[PBE+D3(BJ)] TaS2 (R-3m): density of states at the Fermi level = 0.486 states/eV per atom, mean Fermi velocity = 6.053 10⁵ m/s